Computed values

HSE06 predicts that O interstitial near the amorphous Al2O3/amorphous InGaZnO4 interface (z = 2.3 Å into a-InGaZnO4 (z = 0 at interface 1), nearest bonded atoms 2 O at q = +2, 2 Ga and 1 Zn at q = -2) (remark: one site in one model; shallow levels aren't counted; includes a wider rearrangement of the stack; the defect moves or rebonds away from this site) has an equilibrium charge state for EF = E_VBM of a-InGaZnO4 of 2 e and a charge state of lowest formation energy at the conduction band minimum of amorphous InGaZnO4 of -2 e.